First-principles data

When tetragonal HgAg2SiTe4 (I-42m) is calculated with GGA-PBEsol (remark: without LO-TO splitting), the highest phonon wavenumber at q = 0 (without LO–TO splitting) is 339 cm⁻¹.
We ran HSE on trigonal intermetallic BaCaAu2Bi2 (P-3m1) (remark: without LO-TO splitting) and found that its highest phonon wavenumber at q = 0 (without LO–TO splitting) is 176 cm⁻¹.
We ran HISS on trigonal lanthanum aluminum silicide (LaAl2Si2) (P-3m1) (remark: without LO-TO splitting) and found that its highest phonon wavenumber at q = 0 (without LO–TO splitting) is 387 cm⁻¹.
We ran r2SCAN+D3(BJ) on monoclinic zirconium niobium selenide (ZrNbSe4) (P2/m) (remark: without LO-TO splitting) and found that its highest phonon wavenumber at q = 0 (without LO–TO splitting) is 283 cm⁻¹.
We ran r²SCAN on tetragonal Bi2AsN (P4/mmm) (same cell size and shape as Y2AsN) (remark: without LO-TO splitting) and found that its highest phonon wavenumber at q = 0 (without LO–TO splitting) is 176 cm⁻¹.
We ran r²SCAN on orthorhombic intermetallic Nb5Mo (Cmmm) (-3.6% [010] uniaxial strain) (remark: without LO-TO splitting) and found that its highest phonon wavenumber at q = 0 (without LO–TO splitting) is 237 cm⁻¹.
We ran PET-OMAD-S (machine-learned potential) on Sn3Si7 (I-4m2) (remark: without LO-TO splitting) and found that its highest phonon wavenumber at q = 0 (without LO–TO splitting) is 466 cm⁻¹.
When CoInO4 (P21/c) is calculated with GGA-PBEsol (remark: without LO-TO splitting), the highest phonon wavenumber at q = 0 (without LO–TO splitting) is 683 cm⁻¹.